First-principles data

HSE06 on r2SCAN geometries gives an O atom (bonded to 4 Zn; to 5 Zn without the defect; 3.47 Å from the defect) at an O vacancy (charge +2; the missing O was bonded to 1 In, 1 Ga and 1 Zn; nearest metals Ga at 1.8 Å, Zn at 1.8 Å, In at 2.2 Å, Zn at 2.8 Å and Zn at 3.3 Å) in InGaZnO$_{4}$ (amorphous, low density, 5.53 g/cm³) (remark: such values missed their lab check; a learned potential made the glass) a NQCC C_Q for ¹⁷O of 3.51 MHz.